Calculated properties

PBEsol gives the orthorhombic NaCdAs(001) surface (Pnma) (4.0 Å film) an ionization potential of 3.3 eV.

MS2 gives the (010) surface of InGaSb2 (Pmc21) (7.7 Å film) an ionization potential of 4.6 eV.

r2SCAN+rVV10 gives the (100) surface of CaTiN2 (Pmmn) (5.4 Å film) an ionization potential of 3.8 eV.

SCAN+rVV10 predicts that the (0001) surface of rhombohedral scandium sesquitelluride (Sc$_{2}$Te$_{3}$) (R$\bar{3}$c) (9.9 Å film) has an ionization potential of 5.6 eV.

LDA predicts that the (11$\bar{2}$0) surface of rhombohedral zinc monoselenide (ZnSe) (R3m) (6.0 Å film) has an ionization potential of 5.9 eV. As measured, ZnSe (phase not stated) has an ionisation energy of 6.82 eV (photothreshold).

r2SCAN+D3(BJ) gives a sheet of TiSn2Pt2Se10 (C2/m) (2 layers) an ionization potential of 5.8 eV.

HSE06 predicts that the monoclinic PbSnS$_{2}$(010) surface (C2/m) (12.3 Å film) (remark: doubtful: the cells may differ in a second way, such as a distortion that only some of them made, so their differences needn't come from the stated change) has an ionization potential of 4.7 eV.

HSE06 predicts that the (110) surface of Fr2Se (Fm-3m) (6.0 Å film) has an ionization potential of 3.3 eV.

rVV10 predicts that a two-dimensional (2D) nanosheet of monoclinic SnZrBr$_{6}$ (C2/m) (2 layers) has an ionization potential of 6.5 eV.

r2SCAN gives the cubic ZnGaBi(110) surface (F$\bar{4}$3m) (4.6 Å film) an ionization potential of 4.2 eV.

HISS gives a two-dimensional (2D) nanosheet of monoclinic Bi$_{2}$Sb$_{2}$S$_{3}$Te$_{3}$ (P2/m) (1 layer) an ionization potential of 5.5 eV.

r2SCAN gives the wurtzite aluminum monophosphide(11$\bar{2}$0) surface (P6$_{3}$mc) (15.4 Å film) an ionization potential of 5.9 eV.

PBEsol predicts that a sheet of In8Te2Se3S3 (remark: doubtful) has an ionization potential of 5.4 eV.

HSE06+D3 gives a sheet of C3NH5Br (P-1) (2 layers) an ionization potential of 7.5 eV.

WC gives the trigonal GaSiO$_{3}$(11$\bar{2}$0) surface (P$\bar{3}$1m) (4.7 Å film) (remark: doubtful: the cells may differ in a second way, such as a distortion that only some of them made, so their differences needn't come from the stated change) an ionization potential of 7.0 eV.

rev-vdW-DF2 predicts that the orthorhombic GaAlS$_{3}$(010) surface (Pnma) (7.1 Å film) has an ionization potential of 6.8 eV.

HISS gives the double perovskite Ca$_{2}$FeOsO$_{6}$(010) surface (P2$_{1}$/c) (11.0 Å film) (remark: doubtful: the run may have ended in a false, metastable or unconverged electronic or spin state) an ionization potential of 6.5 eV.

HSEsol predicts that a two-dimensional (2D) nanosheet of orthorhombic BaSeS (Cmcm) (3 layers) has an ionization potential of 5.1 eV.

GAM predicts that the tetragonal Cs$_{2}$NbSeCl$_{5}$(100) surface (I4mm) (3.6 Å film) has an ionization potential of 6.1 eV.

GAM gives the monoclinic CsCu$_{2}$Cl$_{2}$I(100) surface (P2$_{1}$/m) (21.2 Å film) an ionization potential of 4.5 eV.

PBEsol gives the corundum-type diindium trisulfide(10$\bar{1}$0) surface (5.7 Å film) an ionization potential of 6.5 eV.

r2SCAN+D3(BJ)-ATM predicts that the monoclinic Ba$_{2}$OHI(100) surface (C2/m) (6.1 Å film) has an ionization potential of 5.2 eV.

PBEsol predicts that the monoclinic Pb$_{4}$SnS$_{5}$(110) surface (C2/m) (7.8 Å film) has an ionization potential of 4.7 eV.

sX-LDA gives the tetragonal Pb$_{2}$Sn$_{2}$SSe$_{3}$(110) surface (P4mm) (9.0 Å film) an ionization potential of 4.5 eV.

r2SCAN predicts that the (010) surface of triclinic magnesium titanium trioxide (MgTiO$_{3}$) (P$\bar{1}$) (9.7 Å film) has an ionization potential of 7.6 eV.

HISS gives a two-dimensional (2D) nanosheet of orthorhombic stannous sulfide (SnS) (Cmc2$_{1}$) (1 layer) an ionization potential of 5.4 eV. In experiments on SnS (Pnma), the ionisation energy is 4.71 eV (single crystal, 300 K, XPS).

HSE06 gives the rhombohedral MgCdSTe(11$\bar{2}$0) surface (R3m) (4.3 Å film) an ionization potential of 6.5 eV.

r2SCAN predicts that the (110) surface of monoclinic strontium pyrotantalate (Sr$_{2}$Ta$_{2}$O$_{7}$) (C2/m) (16.7 Å film) has an ionization potential of 6.3 eV.

HSE06 gives the trigonal Ag$_{2}$Cr$_{2}$TiSe$_{6}$(10$\bar{1}$0) surface (P$\bar{3}$1m) (16.3 Å film) an ionization potential of 5.3 eV.

TM gives the orthorhombic ordered Mg$_{0.5}$Hg$_{0.5}$Se(100) surface (Pna2$_{1}$) (7.4 Å film) an ionization potential of 5.9 eV.

PBEsol gives the monoclinic SrCF(010) surface (C2/m) (8.1 Å film) an ionization potential of 4.6 eV.

LAK predicts that the trigonal InAlPSb(11$\bar{2}$0) surface (P3m1) (4.2 Å film) has an ionization potential of 5.6 eV.